Calculated properties

crystal & case & functional & remark & result \\
\hline
O–O bond breaking (O2* → 2 O*) on Rh(211) at an acac precoverage of 1.7 per nm² & 1.78 nm² cell, acac: acetylacetonate & optB88-vdW//rev-vdW-DF2 & not checked against measurements; an adsorbed state may be short-lived & Δ_rE for separately adsorbed species -2.46 eV \\
diamond(100)-(2×1), with one H on each dimer atom & etch step (*C)2(*CH)CH + F2(g) → (*C)2CHF + *CHF (F2 breaking the C-C dimer bond), 1.01 nm² cell & RPBE//r2SCAN+rVV10 & not checked against measurements & reaction energy from the separated reactants to the product -1.24 eV; energy of reaction at the most stable site found, referenced to the separated reactants -1.75 eV \\
α-AlF3(01-12) with one extra AlF3 formula unit & ligand transfer F* + Al(CH3)3 → CH3* + AlF(CH3)2, which hands CH3 to the added Al atom (originally bonded to 5 F; already with 2 CH3 in place of as many F), cell area 1.92 nm² & ωB97M-V//r2SCAN+rVV10 & not checked against measurements; other bonds change too; the product has a lower form & reaction energy from the separated reactants to the separated products 1.35 eV; E_des of the gaseous product 2.46 eV \\
the reaction CHCCHCHCO* → CHCHCCH* + CO* on Pt(111) & - & rev-vdW-DF2 & not checked against measurements & Δ_rE for separately adsorbed species -0.47 eV \\
the reaction Al(CH3CH(CH2)CH3)3* + RuCl4* → Al(CH3CH(CH2)CH3)3Cl* + RuCl3* on Al/Ru-terminated RuAl(110) & - & rev-vdW-DF2 & this method puts whole depositions too far uphill & Δ_rE for separately adsorbed species 1.21 eV \\
the reaction Ni(EtCp)2* → Ni(cyclo[C(CHCH3)CHCHCHCH])(EtCp)* + H* on Ni/Si-terminated NiSi(010) (axes b < a < c) & - & RPBE//rev-vdW-DF2 & this method puts whole depositions too far uphill; an adsorbate's ring lies on the surface, and has nearly left its metal; may include a sideways shift of the top layer, which this method favours & Δ_rE for separately adsorbed species -0.14 eV \\
7 at.% F-doped silica glass (SiOF) modeled as Si36F8O68 & reaction Si-O + H2S → Si-SH + H-O of one molecule with one Si-O bond, one scissile bond of 1.63 Å selected for a low-lying transition state, with 4 O around the target Si and 2 Si around the leaving O, whose other bond is at 132° to it & r2SCAN on r2SCAN+rVV10 geometries & the same calculation in r2SCAN+rVV10 missed its lab check on reaction energies; the glass is a bond-switching model & ΔE_rxn (vs. free molecule + empty glass, negative = favourable) 1.42 eV \\
loss of one O atom from adsorbed CH3C(CH)O to the Ir(100) surface, leaving CH3CCH* and O* & - & optB88-vdW//rev-vdW-DF2 & not checked against measurements & Δ_rE for separately adsorbed species -0.35 eV \\
CH3CH2CH(ads) → CH3CH2C(ads) + H(ads) on HfSi(210) (Si termination, b < c < a setting) & - & RPBE//rev-vdW-DF2 & not checked against measurements & Δ_rE for separately adsorbed species 0.45 eV \\
hydroxylated wurtzite-structure ZnO(10-10) slab with 3.0 on-top OH, 3.0 bridging OH and 3.0 H2O per nm² & reaction O-H* + SiCl4 → O-SiCl3* + HCl (first ligand exchange), surface supercell of 1.34 nm² & r2SCAN+rVV10 & not checked against measurements; a surface atom is also pulled from its site & reaction energy from separated reactants to separated products 0.34 eV; product desorption energy 0.53 eV \\
hydroxylated α-Al2O3(0001), with 15.3 bridging OH per nm² & reaction O-H* + Al2Cl6 → O-Al2Cl5* + HCl (first ligand exchange), 1.37 nm² cell & rev-vdW-DF2//r2SCAN+rVV10 & not checked against measurements; other bonds change too & reaction energy from separated reactants to separated products -1.94 eV; reaction energy from isolated reactants to adsorbed products (before desorption) -2.60 eV; gaseous product desorption energy 0.66 eV \\
borophosphosilicate glass with three B and two P to 14 Si (modelled as Si28B6P4O75) & reaction P-O + CH3OH → P-OCH3 + H-O of one molecule with one P-O bond, at one 1.57 Å bond picked for a low product, with the attacked P bonded to 4 O, and the leaving O to 1 P and 1 Si at an angle of 151° to the bond & r2SCAN+rVV10 & this method missed its lab check on reaction energies; the glass is a bond-switching model & ΔE_rxn (vs. free molecule + empty glass, negative = favourable) -0.83 eV \\
bare β-Si3N4(0001) & etch step *NH2 + *NH → *N + NH3(g) (NH3 forming from NH2 and a neighbouring NH; once the site has reacted with 3 HBr), 1.50 nm² cell & RPBE//r2SCAN+rVV10 & not checked against measurements; the initial surface may have a lower form; the surface is metastable, as it has a lower form & reaction energy to separated products 0.83 eV; energy change to the adsorbed products prior to desorption -0.26 eV \\
CH3CH2I* → CH2CH2I* + H* on Ru(0001) precovered with 4.9 C2H5/nm² & A = 1.02 nm² & r2SCAN+rVV10//rev-vdW-DF2 & not checked against measurements; an adsorbed state may be short-lived; the layer has a lower arrangement that the search missed; the search may have missed a lower arrangement of the layer & Δ_rE for separately adsorbed species 0.41 eV \\
the reaction SiBrN(CH3)2* → SiN(CH3)2* + Br* on Si-terminated ZrSi2(021) (axes c < a < b) & - & optB88-vdW//rev-vdW-DF2 & not checked against measurements & Δ_rE for separately adsorbed species -0.74 eV \\
the reaction Al(N(CH3)2)(Cp)* → Al(N(CH3)2)* + (Cp)* on Al-terminated D023-ZrAl3(110) & - & RPBE//rev-vdW-DF2 & this method puts whole depositions too far uphill & Δ_rE for separately adsorbed species 0.29 eV \\